First-principles data

Ba2Nd2Fe4O11 (space group Cmmm) was studied in r2SCAN+U, where its occupation n_2p per O atom equals 5.2 and its O 2p-band center vs. VBM (occupied states) equals -2.55 eV.